V5Se4 (space group I4/m); GAM; volume: 15.6 Å3/atom